First-principles data

At the HSE06+D3 level, t-selenium (applied [11-20]–[0001] shear of +1.5%) shows a mean electron mass of 0.35 m_e.
At the rVV10 level, YBrClI (#2) (-1% [010] uniaxial strain) (remark: doubtful) shows a mean electron mass of 1.24 m_e.
According to PBEsol, Ag3VS3Te (R3m) (remark: doubtful) has a mean electron mass of 3.90 m_e.
At the mBEEF level, C₁₆H₂₄B₂P₂ (#2) (P = 1 GPa) shows a mean electron mass of 2.27 m_e.
At the optB88-vdW level, magnesium thiogallate (MgGa₂S₄) (#160) shows a mean electron mass of 0.08 m_e.
According to r²SCAN, Zn₂GeSiN₄ (#121) has a mean electron mass of 0.26 m_e.
According to PBEsol, Al₄Ga₂LuP₇ (#44) has a mean electron mass of 2.09 m_e.
At the EV93 level, C₄O₂Se₄ (#14) (biaxially strained by +1.5% in the (010) plane) shows a mean electron mass of 2.12 m_e.
According to TASK, strontium nitride iodide (Sr₂NI) (#166) has a mean electron mass of 0.53 m_e.
At the TASK level, Nb₂PbLi₂O₇ (#139) shows a mean electron mass of 0.49 m_e.
According to PBEsol, Zn₂STe (#122) has a mean electron mass of 0.12 m_e.
At the PBEsol level, ZnMg₄SeTe₄ (#8) (biaxially strained by +2.25% in the (001) plane) shows a mean electron mass of 0.15 m_e.